Simulation summary

According to r2SCAN+rVV10, monoclinic ordered Zr$_{0.5}$Ti$_{0.5}$O$_2$ (P2$_1$) has a net magnetization of 0.0 μB/atom.
According to r²SCAN, hexagonal Zn$_5$Nd (P6/mmm) (remark: 4f moments left out) has a net magnetization of 0.0 μB/atom.
At the r²SCAN level, orthorhombic Ga$_2$SrSi$_4$ (Cmc2$_1$) shows a net magnetization of 0.0 μB/atom.
According to r²SCAN, monoclinic TiBi$_8$F$_6$ (P2$_1$/m) has a net magnetization of 0.0 μB/atom.
According to r²SCAN, trigonal Ga$_6$Ru$_9$Fe$_2$Ta (P$\bar{3}$1m) has a net magnetization of 0.0 μB/atom.
At the r2SCAN+rVV10 level, AgInTeSe (Cc) shows a net magnetization of 0.0 μB/atom.
According to HSE06, Li4UO2N2 (Im-3m) has a net magnetization of 0.0 μB/atom.
At the r²SCAN level, cubic SnInCu$_4$ (F$\bar{4}$3m) shows a net magnetization of 0.0 μB/atom.
At the r²SCAN level, trigonal PtGe$_2$O$_6$ (P$\bar{3}$1m) shows a net magnetization of 0.0 μB/atom.
According to r²SCAN, orthorhombic NiTiH$_3$ (Cmcm) has a net magnetization of 0.0 μB/atom.
According to r²SCAN, rhombohedral Cu$_4$MgAs$_2$ (R$\bar{3}$m) has a net magnetization of 0.0 μB/atom.
According to optB86b-vdW, rhombohedral Zr$_2$ScB$_2$N$_2$ (R$\bar{3}$m) has a net magnetization of 0.0 μB/atom.
At the r²SCAN level, trigonal AlGaZn (P3m1) shows a net magnetization of 0.0 μB/atom.
According to optB86b-vdW, trigonal N$_2$H$_8$BiTeF$_3$ (P3m1) has a net magnetization of 0.0 μB/atom.
At the HSE06 level, monoclinic BaCO3 (P21/m) shows a net magnetization of 0.0 μB/atom.
At the r2SCAN+rVV10 level, cubic Co$_2$ZnSe$_4$ (Fd$\bar{3}$m) shows a net magnetization of 0.0 μB/atom.
According to r²SCAN, trigonal Al$_2$Ir$_3$Mn (P$\bar{3}$m1) has a net magnetization of 0.0 μB/atom.
According to r2SCAN+rVV10, orthorhombic VO$_2$Cl (Pnma) has a net magnetization of 0.0 μB/atom.
According to r²SCAN, monoclinic Mg$_3$LaSb$_5$Se$_6$S$_6$ (Cm) has a net magnetization of 0.0 μB/atom.
According to r2SCANh, orthorhombic GeOS (I2$_1$2$_1$2$_1$) has a net magnetization of 0.0 μB/atom.
According to r²SCAN, tetragonal Al$_2$BeSiAs$_4$ (I$\bar{4}$2m) has a net magnetization of 0.0 μB/atom.
At the r²SCAN level, ReCoSi3 (Pbcn) shows a net magnetization of 0.0 μB/atom.
At the r²SCAN level, cubic Zr$_2$SiN$_4$ (Fd$\bar{3}$m) shows a net magnetization of 0.0 μB/atom.
At the r²SCAN level, MnGeO4 (P21/c) shows a net magnetization of 0.0 μB/atom.